Computed values

formula	system	theory	remark	reverse activation barrier from the separately adsorbed products [eV]
the reaction CH3CH2I* → CH2CH2I* + H* on Ru(0001) precovered with 4.9 I per nm²	1.02 nm² cell	optB88-vdW//rev-vdW-DF2	the same calculation in rev-vdW-DF2 missed its lab check on clean surfaces' barriers; an adsorbed state may be short-lived	0.59
the reaction N2H4* → NH2NH* + H* on Mo(321) precovered with 3.0 (CH3)3CN per nm²	1.67 nm² cell	RPBE//rev-vdW-DF2	the layer rearranges into a lower form than its reference; the layer has a lower arrangement that the search missed; the search may have missed a lower arrangement of the layer	1.60
HI* → H* + I* on Cl-precovered Rh(111) (7.0 Cl/nm²)	in-plane cell area 1.01 nm²	RPBE//rev-vdW-DF2	-	1.11